r²SCAN+rVV10 gives diffusion of the Co self-interstitial along the coincidence interface of B20 CoSi(001) with two sheets of graphene (near-coincidence match of 4:15 surface cells, in-plane rotation 15°, misfit accommodated by straining graphene 0.8% and -3%) (remark: the same calculation in r2SCAN missed its lab check; an idealized interface; the host has moments that may be an artifact; not relaxed in its magnetic state; a lower path may exist; the interface was relaxed in a higher electronic state) a ΔE_m ([010]) of 0.76 eV, a migration barrier along the easiest direction, referenced to bulk of -0.65 eV and a migration barrier in the easiest direction minus the bulk's, plus the segregation energy of -4.93 eV. PBEsol gives diffusion of the Sc self-interstitial along the coincidence interface of Al3Sc(111) with O-terminated α-quartz SiO2(0001) (3:4 lattice match, 30° rotation, strains of 1.7% and 1.7% in SiO2) (remark: the same calculation in r2SCAN missed its lab check; an idealized interface; metastable, as the host can rebuild around the defect; a path might leave an antisite behind; may depend on the cell's width; a lower structure may exist) a ΔE_m ([10-1]) of 2.02 eV and a ΔE_m ([-12-1]) of 2.02 eV. PBEsol on r²SCAN geometries gives Co migration by the interstitial mechanism in Hf [P63/mmc] (remark: not checked against measurements; a lower path may be missing; activation energies built on it missed their lab check) a migration barrier E_m (∥ [001]) of 0.25 eV and an upper bound on the migration barrier for three-dimensional diffusion of 0.40 eV. r2SCAN predicts that O(i) migration in AlAs (path: the lowest for long-range travel, charge 0) (remark: not checked against measurements) has an activation barrier for hopping of 1.37 eV. optB86b-vdW on r²SCAN geometries predicts that Co diffusion by exchange with a vacancy in NTa [P-6m2] (substitutional on the N site, paired with V_N) (remark: not checked against measurements; a lower path may be missing; activation energies built on it missed their lab check) has a migration barrier within the (001) plane of 3.42 eV and a highest saddle-point energy for solute jumps, relative to the most stable solute–vacancy pair of 3.41 eV. PBEsol gives the Si self-interstitial (Si(i)) in PdSi [Pnma] (remark: the same calculation in r2SCAN missed its lab check on diffusion in compounds; its lowest form is Si on Pd's site plus Pd interstitial) a migration barrier along b of 0.75 eV, a total diffusion barrier along the b axis including defect formation, at stoichiometry and 300 °C of 3.40 eV, an activation energy for b-axis migration, measured from the lowest-lying metastable configuration on the path of 0.17 eV, an activation energy for migration along [001] of 0.75 eV, an E_a of diffusion along [001], formation energy included, stoichiometric material at 300 °C of 3.40 eV and an E_m (∥ c) from the lowest metastable minimum on the path of 0.17 eV. RPBE gives Lu_Si-V_Si pair in LuSi [Cmcm] (remark: the same calculation in r2SCAN missed its lab check on diffusion in compounds; a lower path may exist) a migration barrier along b of 3.67 eV and a total diffusion barrier along the b axis including defect formation, at stoichiometry and 300 °C of 8.47 eV. RPBE gives the Al adatom on Al-terminated CsCl-type RuAl(111) (ideal cut, lowest-energy termination) (remark: the same calculation in r2SCAN missed its lab check on pure metals' adatoms; this ideal face wouldn't be stable in equilibrium; uses lower magnetic states in which it wasn't relaxed) a saddle-point energy for migration relative to the initial site of 0.77 eV.